Computed values

romarchite (SnO), atomically thin sheet, 2-layer-thick film
functional: PBE+D3
E_vac − E_CBM: 3.49 eV
expt.: SnO (P4/nmm): electron affinity 3.8 eV (printed film about 4 nm thick, UPS)

MoN (P63/mmc, No. 194), nitrogen-site oxygen (ON), 1/16 substitution
functional: DFT-PBEsol
electronic DOS in a window of about ±0.4 eV centered on the Fermi energy: 0.457 states/eV per atom